We ran Boltzmann equation in r2SCAN on LiBr·H2O (No. 63) and found that its mean width of the phonons, as a share of their frequency, at 300 K by the Boltzmann equation in r2SCAN is 30.70 %.
We ran Boltzmann equation in r2SCAN on inverse trirutile Cr2WO6 (No. 136) (temperature: 300, grain: 50) and found that its mean width of the phonons, as a share of their frequency, at 300 K by the Boltzmann equation in r2SCAN is 0.93 % and its share of the lattice thermal conductivity that is tunnelling between modes at 300 K by the Boltzmann equation in r2SCAN is 1.64 %.
We ran Boltzmann equation in r2SCAN on Ag2CdGeSe4 (No. 82) (temperature: 300) and found that its mean width of the phonons, as a share of their frequency, at 300 K by the Boltzmann equation in r2SCAN is 8.10 %.
We ran Boltzmann equation in r2SCAN+rVV10 on Y3AuO (No. 62) (temperature: 300) and found that its mean width of the phonons, as a share of their frequency, at 300 K by the Boltzmann equation in r2SCAN is 1.64 % and its share of the lattice thermal conductivity that is tunnelling between modes at 300 K by the Boltzmann equation in r2SCAN is 7.09 %.
When Cu2InS3 (No. 9) (temperature: 300) is calculated with Boltzmann equation in r2SCAN, the mean width of the phonons, as a share of their frequency, at 300 K by the Boltzmann equation in r2SCAN is 1.33 % and the share of the lattice thermal conductivity that is tunnelling between modes at 300 K by the Boltzmann equation in r2SCAN is 1.07 %.
We ran Boltzmann equation in r2SCAN on TiMoN2 (No. 194) (temperature: 300, grain: 20) and found that its mean width of the phonons, as a share of their frequency, at 300 K by the Boltzmann equation in r2SCAN is 2.92 % and its share of the lattice thermal conductivity that is tunnelling between modes at 300 K by the Boltzmann equation in r2SCAN is 4.46 %.
When Zn3Mo2O9 (No. 11) is calculated with Boltzmann equation in r2SCAN, the mean width of the phonons, as a share of their frequency, at 300 K by the Boltzmann equation in r2SCAN is 9.46 %.
We ran Boltzmann equation in r2SCAN on CuBC4N4 (P-43m) and found that its mean width of the phonons, as a share of their frequency, at 300 K by the Boltzmann equation in r2SCAN is 11.80 %.
When Na6OTe2 (Fm-3m) (temperature: 300, grain: 20) is calculated with Boltzmann equation in r2SCAN, the mean width of the phonons, as a share of their frequency, at 300 K by the Boltzmann equation in r2SCAN is 33.99 %.
When Suzuki-type Li6MgBr8 is calculated with Boltzmann equation in r2SCAN, the mean width of the phonons, as a share of their frequency, at 300 K by the Boltzmann equation in r2SCAN is 24.69 %.
We ran Boltzmann equation in r2SCAN on tetragonal thallium indium diselenide (No. 140) and found that its mean width of the phonons, as a share of their frequency, at 300 K by the Boltzmann equation in r2SCAN is 14.85 %.
When NaGeSbTe3 (No. 156) is calculated with Boltzmann equation in r2SCAN, the mean width of the phonons, as a share of their frequency, at 300 K by the Boltzmann equation in r2SCAN is 9.13 %.
We ran Boltzmann equation in r2SCAN+rVV10 on HgGaSbTe (R3m) (temperature: 300, grain: 1) and found that its mean width of the phonons, as a share of their frequency, at 300 K by the Boltzmann equation in r2SCAN is 4.49 % and its share of the lattice thermal conductivity that is tunnelling between modes at 300 K by the Boltzmann equation in r2SCAN is 4.11 %.
We ran Boltzmann equation in r2SCAN on Nb3N2 (Immm) (temperature: 300) and found that its mean width of the phonons, as a share of their frequency, at 300 K by the Boltzmann equation in r2SCAN is 0.35 % and its share of the lattice thermal conductivity that is tunnelling between modes at 300 K by the Boltzmann equation in r2SCAN is 0.37 %.
We ran Boltzmann equation in r2SCAN on ordered AgTe0.5S1.5 (No. 9) and found that its mean width of the phonons, as a share of their frequency, at 300 K by the Boltzmann equation in r2SCAN is 11.75 %.
When Cs2SnBr6 (Fm-3m) is calculated with Boltzmann equation in r2SCAN, the mean width of the phonons, as a share of their frequency, at 300 K by the Boltzmann equation in r2SCAN is 8.57 %.
We ran Boltzmann equation in r2SCAN on Tb2PbTe (No. 166) (temperature: 300) and found that its mean width of the phonons, as a share of their frequency, at 300 K by the Boltzmann equation in r2SCAN is 0.60 % and its share of the lattice thermal conductivity that is tunnelling between modes at 300 K by the Boltzmann equation in r2SCAN is 0.86 %.
We ran Boltzmann equation in r2SCAN on Tl2Cu2ZrTe4 (C222) and found that its mean width of the phonons, as a share of their frequency, at 300 K by the Boltzmann equation in r2SCAN is 12.76 %.
We ran Boltzmann equation in r2SCAN+rVV10 on AgHg2InSe4 (No. 8) and found that its mean width of the phonons, as a share of their frequency, at 300 K by the Boltzmann equation in r2SCAN is 11.90 %.
We ran Boltzmann equation in r2SCAN+rVV10 on SbSe (P-3m1) and found that its mean width of the phonons, as a share of their frequency, at 300 K by the Boltzmann equation in r2SCAN is 10.17 %.
We ran Boltzmann equation in r2SCAN on LuRhO3 (No. 62) and found that its mean width of the phonons, as a share of their frequency, at 300 K by the Boltzmann equation in r2SCAN is 17.42 %.
We ran Boltzmann equation in r2SCAN on LiAsTeO6 (No. 163) and found that its mean width of the phonons, as a share of their frequency, at 300 K by the Boltzmann equation in r2SCAN is 8.06 %.
When KAlH2 (Cmcm) is calculated with Boltzmann equation in r2SCAN, the mean width of the phonons, as a share of their frequency, at 300 K by the Boltzmann equation in r2SCAN is 8.11 %.
We ran Boltzmann equation in r2SCAN+rVV10 on silver carbonate (No. 11) (remark: relaxed again to an a axis 10% shorter than its try's) and found that its mean width of the phonons, as a share of their frequency, at 300 K by the Boltzmann equation in r2SCAN is 9.05 %.
We ran Boltzmann equation in r2SCAN on Li2SnS3 (No. 15) and found that its mean width of the phonons, as a share of their frequency, at 300 K by the Boltzmann equation in r2SCAN is 11.31 %.
We ran Boltzmann equation in r2SCAN on cesium tetrabromozincate (No. 62) and found that its mean width of the phonons, as a share of their frequency, at 300 K by the Boltzmann equation in r2SCAN is 35.50 %.
We ran Boltzmann equation in r2SCAN+rVV10 on Sc3AuO (No. 74) (temperature: 300) and found that its mean width of the phonons, as a share of their frequency, at 300 K by the Boltzmann equation in r2SCAN is 1.37 % and its share of the lattice thermal conductivity that is tunnelling between modes at 300 K by the Boltzmann equation in r2SCAN is 3.92 %.
When BaAg2F4 (No. 62) (temperature: 300, grain: 20) is calculated with Boltzmann equation in r2SCAN, the mean width of the phonons, as a share of their frequency, at 300 K by the Boltzmann equation in r2SCAN is 12.31 %.
We ran Boltzmann equation in r2SCAN on In2F3 (No. 12) and found that its mean width of the phonons, as a share of their frequency, at 300 K by the Boltzmann equation in r2SCAN is 11.03 %.